Computed values

According to r²SCAN+rVV10, the etch step *Zr + *OH + HF(g) + HF(g) → *Zr-F + HF(g) + H2O(g) (HF turning OH into H2O, with a second HF as the proton's relay) on hydroxylated monoclinic ZrO2(-111), with 2.3 terminal OH, 2.3 bridging OH and 2.3 H2O per nm² (1.33 nm² cell) has a new Zr-F bond length in the product of 2.03 Å.